| compound | space group | theory | result |
|---|---|---|---|
| Be2(BO3)(OH)·H2O | P1 | r2SCAN+rVV10 | single-crystal elastic constant C44 23.9 GPa; single-crystal elastic constant C55 26.9 GPa; single-crystal elastic constant C66 101 GPa; single-crystal elastic constant C14 17.9 GPa; single-crystal elastic constant C15 -4.4 GPa; single-crystal elastic constant C16 -1.4 GPa |
| Cr5 Se8 Sr1 | Cm | DFT (r2SCAN) | single-crystal elastic constant C44 28.5 GPa; single-crystal elastic constant C55 31.9 GPa; single-crystal elastic constant C66 27.7 GPa; single-crystal elastic constant C15 7.9 GPa; single-crystal elastic constant C25 8.1 GPa; single-crystal elastic constant C35 11.4 GPa |
| Cr8 V1 | I4/mmm | DFT (r2SCAN) | single-crystal elastic constant C11 293 GPa; single-crystal elastic constant C12 25.5 GPa; single-crystal elastic constant C13 28.8 GPa; single-crystal elastic constant C33 305 GPa; single-crystal elastic constant C44 92.1 GPa; single-crystal elastic constant C66 80.0 GPa |
| Ni1 O24 P6 V5 | P1 | r2SCAN+U | single-crystal elastic constant C45 -5.8 GPa; single-crystal elastic constant C46 -2.9 GPa; single-crystal elastic constant C56 9.1 GPa |
| Ca1 In4 Sn1 | Cmcm | DFT (r2SCAN) | single-crystal elastic constant C44 2.7 GPa; single-crystal elastic constant C55 11.1 GPa; single-crystal elastic constant C66 14.4 GPa |
| Mn1 Ni4 Zr1 | F-43m | DFT (r2SCAN) | single-crystal elastic constant C11 282 GPa; single-crystal elastic constant C12 131 GPa; single-crystal elastic constant C44 101 GPa |
| Ca3 O14 Sb3 Y2 | C2/m | DFT (r2SCAN) | single-crystal elastic constant C11 205 GPa; single-crystal elastic constant C12 96.7 GPa; single-crystal elastic constant C13 80.6 GPa; single-crystal elastic constant C22 296 GPa; single-crystal elastic constant C23 95.9 GPa; single-crystal elastic constant C33 300 GPa |
| Cl1 In5 S5 | P2_1/m | DFT (r2SCAN) | single-crystal elastic constant C44 26.5 GPa; single-crystal elastic constant C55 15.8 GPa; single-crystal elastic constant C66 18.4 GPa; single-crystal elastic constant C15 -2.1 GPa; single-crystal elastic constant C25 0.2 GPa; single-crystal elastic constant C35 6.8 GPa |